First-principles data

When a (1 0 2)-oriented NiRhAl2 surface (#123) (no spin) is calculated with r2SCAN+rVV10, the surface energy is 2.08 J/m². When a (0 1 0)-oriented Ni8PdPt3Ir4O32 surface (#25) is calculated with r2SCAN meta-GGA, the surface energy is 0.68 J/m². We ran r2SCAN meta-GGA on the (110) surface of RaHfO3 (Pm-3m) and found that its surface energy is 1.50 J/m². When a (1 0 0)-oriented InSi23 surface (#223) is calculated with r2SCAN meta-GGA, the surface energy is 1.12 J/m². When a (1 2 1)-oriented CaNd3Ru4O12 surface (#6) is calculated with r2SCAN meta-GGA, the surface energy is 1.49 J/m². We ran r2SCAN meta-GGA on a (0001)-oriented CaCoSi2 surface (#166) and found that its surface energy is 1.15 J/m². We ran r2SCAN meta-GGA on the (021) surface of Os2GeSi (P21) (remark: may be polar) and found that its surface energy is 2.08 J/m². We ran r2SCAN meta-GGA on a (1 1 1)-oriented CuMg2ScSe4 surface (#8) and found that its surface energy is 0.40 J/m².